First-principles data

We ran r2SCAN on tetragonal LiZn2InTe4 (space group I-42m) (carriers: holes, per-atom: 0.05) and found that its r2SCAN-calculated critical temperature for superconductivity at a hole doping level of 0.05 per atom is 0.0 K, its anisotropic Tc at a doping of 0.05 holes per atom (r2SCAN) is 0.0 K, its r2SCAN λep at a hole doping of 0.05 h⁺/atom is 0.234 and its Allen–Dynes log-average phonon frequency (0.05 holes/atom, r2SCAN) is 8.3 meV. When monoclinic AgCdAlTe3 (space group Cm) (carriers: holes, per-atom: 0.05) is calculated with r2SCAN, the r2SCAN-calculated critical temperature for superconductivity at a hole doping level of 0.05 per atom is 0.0 K, the anisotropic Tc at a doping of 0.05 holes per atom (r2SCAN) is 0.0 K, the r2SCAN λep at a hole doping of 0.05 h⁺/atom is 0.10 and the Allen–Dynes log-average phonon frequency (0.05 holes/atom, r2SCAN) is 9.0 meV. We ran r2SCAN on chalcopyrite lithium indium telluride (carriers: holes, per-atom: 0.05) and found that its r2SCAN-calculated critical temperature for superconductivity at a hole doping level of 0.05 per atom is 0.0 K, its anisotropic Tc at a doping of 0.05 holes per atom (r2SCAN) is 0.0 K, its r2SCAN λep at a hole doping of 0.05 h⁺/atom is 0.34 and its Allen–Dynes log-average phonon frequency (0.05 holes/atom, r2SCAN) is 6.2 meV. When orthorhombic Hg3SeS2 (space group Imm2) (carriers: holes, per-atom: 0.05) is calculated with r2SCAN, the r2SCAN-calculated critical temperature for superconductivity at a hole doping level of 0.05 per atom is 0.0 K, the anisotropic Tc at a doping of 0.05 holes per atom (r2SCAN) is 0.0 K, the r2SCAN λep at a hole doping of 0.05 h⁺/atom is 0.15 and the Allen–Dynes log-average phonon frequency (0.05 holes/atom, r2SCAN) is 6.2 meV. We ran r2SCAN on KCuZrS3 (space group Cmcm) (carriers: holes, per-atom: 0.05) and found that its r2SCAN-calculated critical temperature for superconductivity at a hole doping level of 0.05 per atom is 0.0 K, its anisotropic Tc at a doping of 0.05 holes per atom (r2SCAN) is 0.0 K, its r2SCAN λep at a hole doping of 0.05 h⁺/atom is 0.168 and its Allen–Dynes log-average phonon frequency (0.05 holes/atom, r2SCAN) is 15.9 meV. We ran r2SCAN on LiCdAlTe3 (space group Cm) (carriers: holes, per-atom: 0.05) and found that its r2SCAN-calculated critical temperature for superconductivity at a hole doping level of 0.05 per atom is 0.0 K, its anisotropic Tc at a doping of 0.05 holes per atom (r2SCAN) is 0.0 K, its r2SCAN λep at a hole doping of 0.05 h⁺/atom is 0.33 and its Allen–Dynes log-average phonon frequency (0.05 holes/atom, r2SCAN) is 5.5 meV.